Computed values

Formula; Space group; System; Theory; Remark; Result
ZnSiO3 ilmenite; -; (11-20) face, 7.1 Å film; r2SCAN+D3(BJ)-ATM; -; calculated bandgap 3.54 eV
YSc2Te4; C2/m, no. 12; (001) face, 6.4 Å film; HSE06; -; DOS within ~0.2 eV of EF 0.397 states/eV per atom
UAs2; Pnma; (010) surface, 7.6 Å film; PBEsol; -; net magnetization 0.67 μB per atom
CsAgSnCl6; P312; neutral Cl vacancy, 27-atom cell; revM11; doubtful; calculated widest band gap in the vicinity of the Fermi level 5.928 eV
TaPt2; I4/mmm; (110) surface, 9.5 Å film; r2SCAN; -; surface formation energy 1.95 J/m^2
PdAuIn2; -; (110) film, about 12 Å thick, with Ag for the outermost In; PBEsol; -; "mean NN distance 2.719 Å; height difference Δz between the highest and lowest atoms 9.413 Å; separation between a replacement atom and the closest atom in the rest of the thin film 2.776 Å"
Pt3ZrTeSe7; P3m1, no. 156; neutral Zr self-interstitial, 36-atom cell; HSE06+D3(BJ); -; DOS within ~0.4 eV of EF 0.300 states/eV per atom
RhCu5Al6; Cmmm, no. 65; (010) face, 18.9 Å film; HISS; -; workfunction 4.79 eV
LaY4P5; Immm, no. 71; (001) face, 10.0 Å film; r2SCAN; -; workfunction 3.71 eV
Sr2AuIn7; P4mm; neutral In-on-Sr antisite (next to 4 Au and 12 In), 30-atom cell, from the pure elements; r2SCAN; -; E_f 2.50 eV
Ge3Se2Te; P21/m; (010) surface, 8.1 Å film; LDA; doubtful: it includes the strain energy of another functional's geometry; surface formation energy 0.37 J/m^2
Sc3Rh7P4; C2/m, no. 12; -; GAM; -; DOS within ~0.4 eV of EF 0.567 states/eV per atom
HfZrCS; R3m, no. 160; -; HISS; -; DOS within ~0.2 eV of EF 0.076 states/eV per atom
IrGaAl4; I4_1/amd, no. 141; -; PBEsol; without LO-TO splitting; highest phonon wavenumber at q = 0 (without LO–TO splitting) 368 cm-1
CdZn2Se2Te; P3m1, no. 156; (11-20) face, 8.4 Å film; HSE06; -; calculated lowest direct bandgap 2.479 eV
Ag4TeSe5; I4/m, no. 87; (110) face, 18.5 Å film; HSE06; -; DOS within ~0.2 eV of EF 0.428 states/eV per atom